## (-111) face of monoclinic-phase HfO2 hydroxylated to 2.3 terminal and 2.3 bridging OH nm⁻² with 2.3 coadsorbed H2O nm⁻², Si atom (in C4H13N2Si; bonded to H and 2 N, and to O of the surface) of the adsorbed product of the step O-H* + SiH(NMe2)3 → O-SiH(NMe2)2* + HNMe2, coverage 0.76 per nm²
r2SCAN ΔSCF on r2SCAN+rVV10 geometries results
remark: its lab check passed, but had no case like this; the product may have lower forms
core-level Si 2p3/2 binding energy (from the vacuum level of the adsorbate-free surface, calibrated to one measured line): 105.97 eV